## Ba$_2$AlTaO$_6$ (#123), Sn replacing Al, substituted fraction x = 1/4
PBEsol results
lattice parameter along the a axis: 4.032 angstrom
c lattice constant: 8.032 angstrom
average of the 6 shortest interatomic distances from the doping site: 2.082 angstrom
ΔV/V (per-atom volumes): 1.767 %